Calculated properties

| compound | symmetry | system | method | result |
|---|---|---|---|---|
| Cd3Pb2SeTe4 | I4mm, No. 107 | at 1.5 GPa | r2SCAN meta-GGA | lattice constant a 4.384 Å; lattice constant c 30.28 Å; density 7.652 g/cm³; mean distance to the nearest neighbour 2.941 Å; shortest distance from Te to its first shell of neighbours 2.851 Å; longest distance from Te to its first shell of neighbours 3.213 Å |
| InAl4BAs6 | Cm | - | PET-MAD-S 1.6 (machine-learned potential) | elastic Debye temperature 369.3 K |